{"compound": "Pmc21 AlGaN2(010) [wurtzite (10-10)] on P42/mmc PtS(112), fit 2", "method": "r²SCAN+rVV10 with HSE06 band edges", "valence offset (film less substrate) [eV]": -1.44, "conduction offset (film less substrate) [eV]": 1.38}
{"compound": "rhenium on indium phosphide (001)", "method": "r²SCAN", "interface energy [J/m²]": 0.857}